First-principles data

Compound; Space group; System; Theory; Remark; Result
CdZn3Se2Te2; Pm; (001) plane strained biaxially by +2.4%, remaining dimensions unchanged; DFT-PBEsol; doubtful; hole mass (harmonic mean over directions) 0.467 m_e
Mg2CdSn5O8; Pm; -; rev-vdW-DF2; doubtful: the gap is so narrow that the bands may be inverted; hole mass (harmonic mean over directions) 1.712 m_e
Sr3ZrHfTiO9; Amm2; (100) in-plane biaxial strain of +1.5%; DFT-r2SCAN; -; "hole mass (harmonic mean over directions) 1.461 m_e; energy relative to the unstrained cell 6.191 meV/atom; mean in-plane stress, positive in tension 4.998 GPa"
Li3NbS4; P-43m; +2.25% biaxial strain in the (001) plane; DFT-PBE; doubtful; hole mass (harmonic mean over directions) 2.193 m_e